Within DFT (PBE), Ti8C5 (R-3m) is found to have a volume of 12 Å³ per atom.